In₄NP₃ (space group P3m1, no. 156), point defect V_P× (site 1 of 3), 32 atoms per supercell; DFT (PBEsol); calculated HOMO-LUMO gap: 0.000 eV